{"formula": "intermetallic Sr₃Mg₂", "sg": "P4/mbm", "case": "Ba-for-Sr substitution (BaSr) (4-fold site), 1 in 18", "xc": "hybrid DFT (HSE06)", "density of states within about 0.4 eV of the Fermi level [states/eV per atom]": 0.831}
{"formula": "silver chloride (AgCl₄)", "sg": "C2/m", "xc": "r²SCAN+D3(BJ)", "density of states within about 0.4 eV of the Fermi level [states/eV per atom]": 0.427}
{"formula": "Li2NiCuO4", "sg": "P2/m", "case": "neutral Li interstitial, 32-atom cell", "xc": "DFT-PBEsol", "density of states within about 0.4 eV of the Fermi level [states/eV per atom]": 0.267}
{"formula": "Ag₄As₃SbSr₂", "sg": "P4̄m2", "xc": "HISS", "density of states within about 0.4 eV of the Fermi level [states/eV per atom]": 0.193}
{"formula": "tantalum niobium carbide (Ta₄NbC₄)", "sg": "I4/m", "case": "S-for-C substitution (SC), 1 in 16", "xc": "HSE12s", "density of states within about 0.4 eV of the Fermi level [states/eV per atom]": 0.290}
{"formula": "intermetallic La₂AgIn₃", "sg": "P3m1", "case": "neutral La monovacancy (VLa) (site 2 of 2), 36-atom cell", "xc": "HSE12s", "density of states within about 0.4 eV of the Fermi level [states/eV per atom]": 0.454}
{"formula": "intermetallic ZrPt₃Al₂", "sg": "P6₃/mmc", "case": "Si-for-Al substitution (SiAl), 1 in 12", "xc": "optPBE-vdW", "density of states within about 0.4 eV of the Fermi level [states/eV per atom]": 0.452}
{"formula": "intermetallic Mg₅Pd₆Sn", "sg": "P2/m", "case": "Au-for-Pd substitution (AuPd) (next to 7 Mg, 6 Pd and 1 Sn), 1 in 12", "xc": "MS-B86bl", "density of states within about 0.4 eV of the Fermi level [states/eV per atom]": 0.369}
{"formula": "Ti2V3Fe", "sg": "R-3m", "case": "Nb substituting for Ti, 25% Nb", "xc": "hybrid DFT (HSE06)", "density of states within about 0.4 eV of the Fermi level [states/eV per atom]": 0.460}
{"formula": "nickel oxide (Ni₃O₄)", "sg": "I4₁/amd", "case": "B-for-O substitution (BO), 1 in 16", "xc": "DFT-PBEsol", "remark": "doubtful", "density of states within about 0.4 eV of the Fermi level [states/eV per atom]": 0.542, "spin polarisation near the Fermi level [%]": 59.02, "net spin moment of the cell [μB]": 2.998, "largest spin moment on one atom [μB]": 1.211}
{"formula": "cobalt boride (Co₂B)", "sg": "I4/mcm", "case": "F-for-B substitution (FB), 1 in 8", "xc": "DFT (LDA)", "density of states within about 0.4 eV of the Fermi level [states/eV per atom]": 1.064, "spin polarisation near the Fermi level [%]": -58.76, "net spin moment of the cell [μB]": 19.59, "largest spin moment on one atom [μB]": 1.442}
{"formula": "Pt₂SbSe₃", "sg": "P3̄", "case": "Mn-for-Sb substitution (MnSb), 1 in 6", "xc": "DFT (r2SCAN)", "density of states within about 0.4 eV of the Fermi level [states/eV per atom]": 0.354, "spin polarisation near the Fermi level [%]": -1.65, "net spin moment of the cell [μB]": 4.554, "largest spin moment on one atom [μB]": 4.547}
{"formula": "tin telluride (Sn₅Te₇)", "sg": "P3̄m1", "xc": "LDA (VWN)", "density of states within about 0.4 eV of the Fermi level [states/eV per atom]": 0.545}
{"formula": "Ag", "sg": "Im-3m", "xc": "DFT (r2SCAN)", "density of states within about 0.4 eV of the Fermi level [states/eV per atom]": 0.266, "elastic constant C11 [GPa]": 95.07, "elastic constant C12 [GPa]": 104.6, "elastic constant C44 [GPa]": 57.71}
{"formula": "niobium boride (NbB₂)", "sg": "P6₃/mmc", "xc": "MS2", "density of states within about 0.4 eV of the Fermi level [states/eV per atom]": 0.116}
{"formula": "yttrium gallium selenide (Y₂Ga₂Se)", "sg": "R3̄m", "xc": "DFT-PBEsol", "density of states within about 0.4 eV of the Fermi level [states/eV per atom]": 0.243}